DFT results

DFT (r2SCAN) gives a neutral La-on-Ca antisite in CaMgLa2 (P4mm) (32-atom cell, from the pure elements) a formation energy E_f of -0.17 eV.
r2SCAN+SOC gives the (100) surface of Ti2Pt2Pd (P4/mbm) (3.6 Å film) an electronic density of states near the Fermi level (within about 0.2 eV) of 1.184 states/eV per atom.